First-principles data

Fe4B3 in C2/c, (001) facet, 3.7 Å thick film
functional: DFT-PBEsol
electronic density of states near the Fermi level (within about 0.2 eV): 0.840 states/eV per atom
spin polarization P close to the Fermi level: -37.05 %
largest on-site spin moment: 2.223 μ_B

Mg3Y3IrCuZn in P3, neutral Y vacancy, 27-atom cell, from the pure elements
functional: DFT-r2SCAN
E_form: 3.06 eV